{"compound": "Sc4AuCu2Zn", "space_group": "R-3m, #166", "method": "DFT-HSE06", "energy of formation [eV/atom]": -0.47}
{"compound": "Mg2La3Sn", "space_group": "Cmmm, #65", "method": "SCAN", "remark": "doubtful: it includes the strain energy of another functional's geometry", "energy of formation [eV/atom]": -0.41}
{"compound": "TmMn2Ge2", "space_group": "I4/mmm, #139", "method": "SCAN+rVV10", "remark": "doubtful: it includes the strain energy of another functional's geometry", "energy of formation [eV/atom]": -0.53}
{"compound": "AgSbS2", "space_group": "Pma2, #28", "method": "rev-vdW-DF2", "energy of formation [eV/atom]": -0.25, "experiment": "AgSbS2 (phase not stated): formation enthalpy -103 kJ/mol (298 K, EMF)"}
{"compound": "W3TiC2Ge2", "space_group": "P3m1, #156", "method": "DFT-HSE06", "energy of formation [eV/atom]": -0.15}
{"compound": "Ti3Cu4SiGe", "space_group": "P-6, #174", "method": "vdW-DF-C09", "remark": "doubtful: it includes the strain energy of another functional's geometry", "energy of formation [eV/atom]": -0.41}
{"compound": "HfZr2Ru4Ge4", "space_group": "Immm, #71", "method": "DFT-PBEsol", "energy of formation [eV/atom]": -0.60}
{"compound": "MgTiO3", "space_group": "R-3, #148", "system": "R-3 configuration, 62% heteroatomic pairs", "method": "DFT-HSE06", "energy of formation [eV/atom]": -3.06, "experiment": "MgTiO3 (geikielite, rhombohedral, R-3): formation enthalpy -1573 kJ/mol (298 K)"}